Simulation summary

Within vdW-DF, substitutional Cu on the Sn site in cassiterite (tin(IV) oxide) (sublattice concentration 1/8) (remark: doubtful: the moment doesn't fit the electron count, so bands are partly filled on this k-mesh) is found to have a cell spin magnetic moment of 0.854 μ_B and a maximum atom-resolved spin moment of 0.358 μ_B.